Calculated properties

ωB97X-D3(BJ) run on gaseous BHEt2⁺, doublet, cation of: diethylborane finished: distance from central B to ligand H = 1.184 angstrom, shortest central atom–ligand distance d(B–C) = 1.571 angstrom, longest B–C distance from the central atom to a ligand = 1.658 angstrom, angle subtended at B by two C atoms = 110 deg, C-B-H bond angle (min.) = 122 deg, maximum bond angle θ(C-B-H) = 129 deg
r2SCAN meta-GGA run on InGaZnO4 in a low-density amorphous state at 5.24 g/cm³, Zn atom (neighbours O at 1.92, 1.96, 2.04 and 2.21 Å; nearest metal Zn at 2.87 Å; 3.07 Å from the defect) at an O vacancy (charge +2; the missing O was bonded to 2 In and 2 Zn; nearest metals Zn at 2.3 Å, Zn at 3.1 Å, In at 3.1 Å and In at 3.2 Å) (remark: such values missed their lab check; a learned potential made the glass) finished: ⁶⁷Zn quadrupole coupling constant (C_Q) = -25.5 MHz, quadrupolar asymmetry parameter η_Q = 0.24
DD-r2SCAN run on zinc-blende BAs, boron vacancy (V_B), total magnetic moment 2 μB for q = -1 and 1 μB for q = -2 (remark: the spin is unsure) finished: generalized coordinate change ΔQ, charge states -1/-2 = 2.30 amu^½ Å, maximum displacement of any atom between the q = -1 and q = -2 geometries = 0.13 angstrom
PBEsol + transition-state theory with r2SCAN vibrations run on Ni_ad on Si-terminated NiSi(011) (MnP prototype), most stable bulk-truncated termination (remark: the same calculation in r2SCAN missed its lab check on pure metals' adatoms) finished: base-10 logarithm of the defect diffusion coefficient (cm²/s) parallel to [100] at 300 °C = -10.5, log10 of the mass-transfer surface diffusivity δ_s·D_s in cm^3/s along [100] at 100 °C, stoichiometric composition = -38.4, log10 of the mass-transfer surface diffusivity δ_s·D_s in cm^3/s along [100] at 300 °C, stoichiometric composition = -28.3, log10 of the mass-transfer surface diffusivity δ_s·D_s in cm^3/s along [100] at 400 °C, stoichiometric composition = -25.5
transition-state theory on ωB97M-V//r2SCAN+rVV10 run on non-crystalline Al2O3 with 7.2 surface OH groups per square nanometer, methanethiol adsorbed, 1.11 nm² supercell, gas pressure 10 Pa (remark: not checked against measurements; one patch of a glass that a learned potential made; the slab has a lower form) finished: log10(θ) at adsorption-desorption equilibrium for the intact molecule, 250 °C, reactions ignored = -5.6
PBE0-D3(BJ)//ωB97X-D3(BJ) run on the gas-phase ion-pair formation e⁻ + SiMe2(NC4H8) → SiMe(NC4H8)⁺ + CH3⁻ + e⁻, ligand: pyrrolidino (remark: not checked against measurements) finished: thermochemical reaction threshold ΔE(0 K) = 9.51 eV
self-consistent HSE06 on r2SCAN+rVV10 geometries run on wurtzite ZnO(0001) thin-film capacitor with its top and bottom Pd(111) electrodes shorted together, 8-cation-layer film, fcc Pd electrodes strained to the film's lattice, monodomain, sharp interfaces (remark: not checked against measurements; sensitive to spin; a band edge is near the Fermi level in r2SCAN+rVV10, so carriers may spill into the film; a hybrid is unreliable in the metal) finished: out-of-plane electric field E_z inside the film (negative if antiparallel to P) = 1.3 MV/cm
transition-state theory on RPBE//r2SCAN+rVV10 run on (111) surface of silicon with one F atop every top-layer Si atom, etch step (*Si)3Si• + C2F6(g) → (*Si)3SiF + CF3(CF2)(g) (the dangling bond taking F from C2F6), cell area 1.15 nm² (remark: r2SCAN+rVV10 missed its lab check on barriers; semilocal DFT tends to lower or remove radicals' barriers) finished: log10 of the reaction rate per free site (s⁻¹) from the gas at 1 Torr and 25 °C = -14.7, log10 of the reaction rate per free site (s⁻¹) from the gas at 1 Torr and 250 °C = -7.3, log10 of the reaction rate per free site (s⁻¹) from the gas at 1 Torr and 600 °C = -3.1